First-principles data

According to r2SCAN+rVV10, Be-Ti co-doped wurtzite AlN with 4.17% Be and 4.17% Ti on the cation sites (no applied stress, one SQS realization with cell contents Al44Be2Ti2N48) (remark: this method missed its lab check) has a basal-plane high-frequency permittivity ε_∞,11, 3 ∥ c of 4.38 and a high-frequency dielectric constant parallel to the c axis of 4.62.

At the PBEsol level, wz-ZnO with Zr and compensating vacancies on 2.08% and 2.08% of the cation lattice sites, respectively (no applied stress, one SQS realization with cell contents Zn46ZrO48) (remark: the same calculation in r2SCAN+rVV10 missed its lab check) shows a basal-plane high-frequency permittivity ε_∞,11, 3 ∥ c of 5.15 and a high-frequency dielectric constant parallel to the c axis of 5.19.

At the r2SCAN+rVV10 level, wurtzite GaN with Mg on 16.7% of the cation sites and Sn on 16.7% of the cation sites (stress-free, one quasi-random Ga32Mg8Sn8N48 cell) (remark: this method missed its lab check) shows a basal-plane high-frequency permittivity ε_∞,11, 3 ∥ c of 5.72 and a high-frequency dielectric constant parallel to the c axis of 5.92.

According to LDA, Zn-Hf co-doped wurtzite GaN with 8.33% Zn and 8.33% Hf on the cation sites ((0001) thin film under +2% biaxial strain, one quasirandom Ga40Zn4Hf4N48 supercell) (remark: the same calculation in r2SCAN+rVV10 missed its lab check) has a basal-plane high-frequency permittivity ε_∞,11, 3 ∥ c of 6.16 and a high-frequency dielectric constant parallel to the c axis of 6.31.